{"formula": "Al2C", "sg": "P6_3/mmc", "xc": "DFT-HSE06", "theoretical band gap [eV]": 0.39}
{"formula": "ordered Rb0.75K0.25I", "sg": "Cmmm", "case": "-2% biaxial strain in the (001) plane", "xc": "SCAN+rVV10", "energy relative to the unstrained cell [meV/atom]": 2.921, "mean in-plane stress, positive in tension [GPa]": -0.499}
{"formula": "ordered Sn0.8Ge0.2Te", "sg": "R-3m", "xc": "GAM", "shear modulus (Hill average) [GPa]": 23.37, "Young's modulus (Hill average) [GPa]": 55.92, "elastic constant C11 [GPa]": 59.85, "elastic constant C12 [GPa]": 12.89, "elastic constant C13 [GPa]": 19.17}
{"formula": "AsCuIn2Se2", "sg": "I-4m2", "xc": "DFT-PBEsol", "remark": "without LO-TO splitting", "highest zone-center phonon [cm⁻¹]": 219}
{"formula": "CsRbMg2P2", "sg": "P4mm", "xc": "WC", "theoretical band gap [eV]": 1.44}
{"formula": "SrZrGe2O7", "sg": "C2", "xc": "optB88-vdW", "remark": "doubtful: it includes the strain energy of another functional's geometry", "formation energy [eV per atom]": -2.59}
{"formula": "Ca2O3Zn", "sg": "C2/m", "xc": "DFT-PBEsol", "bulk modulus [GPa]": 131}
{"formula": "D019 YAl3", "sg": "P63/mmc", "xc": "mBEEF", "volume [Å³ per atom]": 19.5}
{"formula": "Al6Y2Zn", "sg": "C2/m", "xc": "HISS", "volume [Å³ per atom]": 19.1}
{"formula": "Ga4BSb5", "sg": "R3m", "case": "on the lattice of Al4BSb5", "xc": "DFT-r2SCAN", "remark": "without LO-TO splitting", "highest zone-center phonon [cm⁻¹]": 538}
{"formula": "Cd4Pd2GaAl", "sg": "P-6m2", "xc": "DFT-r2SCAN", "volume [Å³ per atom]": 18.4}
{"formula": "BaMnSn", "sg": "P4/nmm", "xc": "HISS", "magnetic moment [μB per atom]": 0.00}